crystal; symmetry; system; functional; remark; result
hexagonal BN; -; N-N pair (NB–NB), at the measured lattice, charge -1, spin 1/2, about C1 symmetry, nucleus: N with 2 B at 1.42 to 1.44 Å and 1 N at 1.46 Å, 4.13 Å from the atom with the most spin; DD-PBE0 on HSE06 geometries; a lower, rearranged state exists; "¹⁴N isotropic hyperfine coupling constant 8.54 MHz; axial part b of the ¹⁴N hyperfine interaction (A∥ = a_iso + 2b) 0.74 MHz; ¹⁴N quadrupole coupling constant e²qQ/h 4.23 MHz; net spin within the atom's Voronoi cell 0.013 electrons"
wurtzite AlN; P63mc; Ir on Al's site, charge -1, spin 3/2, about C3v symmetry, nucleus: N with 3 Al at 1.84 Å and 1 Ir at 2.10 Å, 2.1 Å from the atom with the most spin; r²SCAN on HSE06 geometries; in a test radical the isotropic part was over 25% off the all-electron value; "¹⁴N isotropic hyperfine coupling constant 4.46 MHz; axial part b of the ¹⁴N hyperfine interaction (A∥ = a_iso + 2b) 0.78 MHz"